{"compound": "Ba5SrO2Se4", "space_group": "C2/m", "method": "PBEsol", "remark": "doubtful", "mean electron mass [m_e]": 0.51}
{"compound": "Cs2PtCl2Br2", "space_group": "Pmm2, orthorhombic", "method": "vdW-DF3-opt2", "mean electron mass [m_e]": 0.81}
{"compound": "GaTaO4", "space_group": "Cmmm, orthorhombic", "method": "mBJ", "mean electron mass [m_e]": 0.88}
{"compound": "In4O4I3Br", "space_group": "Cm, monoclinic", "method": "r²SCAN+D3(BJ)", "mean electron mass [m_e]": 0.22}
{"compound": "C2MgN2S2", "space_group": "P21/c, monoclinic", "method": "HSE06+D3(BJ)", "mean electron mass [m_e]": 1.14}
{"compound": "BaAg2SeTe", "space_group": "P3m1, trigonal", "method": "r²SCAN", "mean electron mass [m_e]": 0.16}
{"compound": "Mg6TiO8", "space_group": "Fm-3m, cubic", "method": "r²SCAN+rVV10", "remark": "doubtful", "mean electron mass [m_e]": 3.01}
{"compound": "CsNa2ScCl6", "space_group": "R3, rhombohedral", "method": "PBEsol", "remark": "doubtful", "mean electron mass [m_e]": 5.20}
{"compound": "CsAgS", "space_group": "P-6m2, hexagonal", "method": "MS0", "mean electron mass [m_e]": 0.14}
{"compound": "SrCaSc2P2O2", "space_group": "Pm, monoclinic", "method": "PBEsol", "mean electron mass [m_e]": 1.05}
{"compound": "Fr2AsP2", "space_group": "Fmmm", "method": "PBEsol", "mean electron mass [m_e]": 0.42}
{"compound": "GaBP2", "space_group": "P-4m2, tetragonal", "method": "PBEsol+D3", "mean electron mass [m_e]": 0.25}
{"compound": "AuAlS2", "space_group": "I-42d, tetragonal", "method": "mBJ", "mean electron mass [m_e]": 0.25}
{"compound": "Na2AgCuTe2", "space_group": "P-6m2, hexagonal", "method": "mBEEF", "mean electron mass [m_e]": 0.08}
{"compound": "Ga2SSe2", "space_group": "I41md, tetragonal", "method": "LDA", "mean electron mass [m_e]": 0.20}
{"compound": "MgAs2", "space_group": "I4122", "method": "rMS-RPBEl", "mean electron mass [m_e]": 0.17}
{"compound": "Ag2TlBiCl6", "space_group": "R3, rhombohedral", "method": "LDA", "mean electron mass [m_e]": 3.17}
{"compound": "Bi4As2SeS3", "space_group": "Cm, monoclinic", "method": "r²SCAN", "remark": "doubtful", "mean electron mass [m_e]": 0.21}
{"compound": "MgY2SiO6", "space_group": "I4/m, tetragonal", "method": "MS-PBEl", "mean electron mass [m_e]": 0.67}
{"compound": "CsLaMo2O8", "space_group": "P-3m1, trigonal", "method": "r²SCAN", "mean electron mass [m_e]": 1.41}
{"compound": "Mg2Pb3S3Se2", "space_group": "R-3m, rhombohedral", "method": "LDA", "mean electron mass [m_e]": 0.27}
{"compound": "Sc3Ga2N5", "space_group": "C2/m", "method": "r²SCAN", "mean electron mass [m_e]": 0.44}
{"compound": "MgTlSbCl6", "space_group": "P312", "method": "LDA", "remark": "doubtful", "mean electron mass [m_e]": 1.19}
{"compound": "Zn2SnGeO6", "space_group": "R3", "method": "rev-vdW-DF2", "mean electron mass [m_e]": 0.22}
{"compound": "Ge2Sb2S2Te3", "space_group": "R3m, rhombohedral", "method": "r²SCAN+rVV10", "mean electron mass [m_e]": 0.25}
{"compound": "Cs2MgSiS4", "space_group": "I-42m, tetragonal", "method": "r²SCAN+D3(BJ)-ATM+SOC", "mean electron mass [m_e]": 0.35}
{"compound": "MgCu2SiO3Se", "space_group": "Cm", "method": "PBEsol", "mean electron mass [m_e]": 0.33}
{"compound": "CsLi2VO4", "space_group": "I-42m", "method": "PBEsol", "mean electron mass [m_e]": 2.89}
{"compound": "Sn2Ta3SbO12", "space_group": "P1, triclinic", "method": "PBEsol", "mean electron mass [m_e]": 0.85}
{"compound": "MgHgZnSe3", "space_group": "P3m1, trigonal", "method": "AM05", "mean electron mass [m_e]": 0.05}
{"compound": "CsInS2", "space_group": "R-3m, rhombohedral", "method": "r²SCAN", "mean electron mass [m_e]": 0.24}
{"compound": "K3BiF6", "space_group": "R3, rhombohedral", "method": "LDA", "mean electron mass [m_e]": 1.56}